Computed values

Within r²SCAN+SOC, a (101)-oriented surface of RhZr2 (I4/mcm) (8.4 Å thick) is found to have a work function φ of 3.68 eV.

A (11-20)-oriented surface of ZnCd2Te3 (P3m1) (9.2 Å thick) was studied in LDA, where its ionisation energy equals 5.51 eV.

Within HSE03, a sheet of Sb4Se3Te3 (P2/m) (1 layer) is found to have an EA of 4.72 eV.

Within PBEsol, a (10-10)-oriented surface of VZr2N3 (P-3m1) (8.1 Å thick) (remark: doubtful) is found to have a DOS near EF (about ±0.2 eV) of 0.511 states/eV per atom.

A neutral Ni vacancy in Fe3Co2Ni (P4/mmm) (24-atom cell, from the pure elements) was studied in r2SCAN (remark: doubtful: it includes the strain energy of another functional's geometry), where its formation enthalpy equals 1.04 eV.

Within PBEsol, Cu at the Ni position (next to 4 Al and 10 Ni) in Al2Ni3 (P4/mmm) (1 in every 24 substituted) is found to have an energy of substitution of 0.33 eV.

Within r2SCAN, Hf at the Ta position (site 2 of 2) in Nb2Ta3C5 (C2/m) (x_Hf = 11.1%) is found to have a DOS near EF (about ±0.4 eV) of 0.317 states/eV per atom.

AlInAsSb (R3m) was studied in PET-OMat-S (machine-learned potential), where its formation energy equals -0.22 eV per atom.

Within PBEsol, a (001)-oriented surface of Al2Cu3 (C2/m) (10.3 Å thick) is found to have a mean distance to the closest neighbouring atom of 2.453 angstrom, a separation of the film's two opposite outermost atomic planes of 7.996 angstrom and a separation of the closest pair of atoms of 2.392 angstrom.

Within PBEsol, Ta2S5 (Pmmn) (remark: without LO-TO splitting) is found to have a highest Γ-point phonon frequency of 490 cm^-1.

Within HSE06@PBE, the (100) surface of rutile SnO2 (P42/mnm) (9.5 Å film) is found to have a computed minimum vertical band gap of 3.152 eV. Measurements on bulk SnO2 (rutile, P42/mnm) find a band gap of 3.6 eV (direct, low temperature).

Within PBE, FeLaBi2O6 (R3) is found to have a density of 7.602 g/cc, a mean distance to the closest neighbouring atom of 2.168 angstrom, a cell parameter a of 5.974 angstrom, a c-axis length of 15.03 angstrom, an average distance between Fe and its 6 nearest neighbours of 2.123 angstrom and an average distance between La and its 6 nearest neighbours of 2.431 angstrom.